[rVV10] PdNiTe4 [P2/m], under +6.75% shear between [001] and [010]: DOS near EF (about ±0.2 eV) = 0.532 states/eV per atom, strain energy = 13.05 meV per atom, τ_shear = 2.435 GPa
[HSE06+D3(BJ)] Sn7GeAs8Se8 [P2], under 1 GPa: calculated Eg = 1.9 eV
[SOGGA] In4AlAs2P3 [Imm2]: calculated Eg = 0.6 eV
[HSE12] Rb2PdHg2Cl8 [C2/m], under +2.25% shear between [010] and [001]: calculated Eg = 3.9 eV